{"compound": "ordered WS1.5Se0.5", "system": "2D sheet", "method": "MS2", "remark": "doubtful", "EA [eV]": 4.11}
{"compound": "tetragonal Ni3Co4Mn", "space_group": "P-4m2", "system": "ε_biax = +1.6% in the (100) plane", "method": "GGA-PBEsol", "volume [A^3/atom]": 10.7}
{"compound": "tetragonal MgGeO2", "space_group": "P4mm", "method": "revPBE+D3(BJ)", "effective mass of electrons [m0]": 0.71}
{"compound": "HfSi", "space_group": "Cmmm", "method": "AM05", "D(E) averaged from about 0.2 eV below to about 0.2 eV above E_F [states/eV per atom]": 0.483, "⟨v_F⟩ [10⁵ m/s]": 4.980}
{"compound": "orthorhombic Cd2PbS3", "space_group": "Imm2", "method": "GGA-PBEsol", "computed band gap [eV]": 1.69}
{"compound": "orthorhombic TaPb2ScO6", "space_group": "Amm2", "system": "uniaxial [001] strain of +0.5%", "method": "MACE-MPA-0 (machine-learned potential)", "frequency of the lowest Γ-point optical mode (negative values denote imaginary frequencies) [cm⁻¹]": 40.01}
{"compound": "rhombohedral ZrHfCs4I12", "space_group": "R-3m", "system": "ε_biax = -2% in the (10-10) plane", "method": "PET-OMat-S (machine-learned potential)", "energy difference ΔE with respect to the unstrained lattice [meV atom⁻¹]": 1.912, "average in-plane stress (σ_xx + σ_yy)/2 (tensile > 0) [GPa]": -0.320}
{"compound": "monoclinic NiPtSi2", "space_group": "Pm", "method": "r²SCAN", "D(E) averaged from about 0.4 eV below to about 0.4 eV above E_F [states/eV per atom]": 0.270}
{"compound": "monoclinic BiSbS3", "space_group": "Cm", "method": "r²SCAN+D3(BJ)", "E_f [eV atom⁻¹]": -0.39}
{"compound": "orthorhombic VTiGe2", "space_group": "Pmm2", "method": "revPBE", "computed band gap [eV]": 0.00}
{"compound": "monoclinic Ga5ScN6", "space_group": "Cm", "method": "GGA-PBE", "remark": "doubtful: it includes the strain energy of another functional's geometry", "E_f [eV atom⁻¹]": -0.61}
{"compound": "trigonal MgBaNa2PNO8", "space_group": "P3", "method": "GLLB-SC", "effective mass of electrons [m0]": 0.87}
{"compound": "tetragonal ordered PbSn0.5Ge0.5", "space_group": "P-4m2", "system": "uniaxial [110] strain of -2%", "method": "PET-OMAD-S (machine-learned potential)", "volume [A^3/atom]": 34.6}
{"compound": "trigonal S", "space_group": "P3_221", "system": "under biaxial strain of +1.5% in the (0001) plane, other dimensions fixed", "method": "HSE06@PBE", "computed band gap [eV]": 3.00, "lab value": "unstrained S (orthorhombic, Fddd): band gap = 2.6 eV"}
{"compound": "3C-SiC", "space_group": "F-43m", "system": "+2% biaxial strain in the (111) plane", "method": "rSCAN", "energy difference ΔE with respect to the unstrained lattice [meV atom⁻¹]": 14.46, "average in-plane stress (σ_xx + σ_yy)/2 (tensile > 0) [GPa]": 11.44}
{"compound": "rhombohedral NbTaAg2O6", "space_group": "R3", "system": "ε_biax = +1% in the (0001) plane", "method": "HSE06@PBE", "computed band gap [eV]": 3.75}